Calculated properties

With rSCAN, we obtain for zinc-blende Si0.5Ge0.5 an atomic volume of 21.4 Å^3/atom.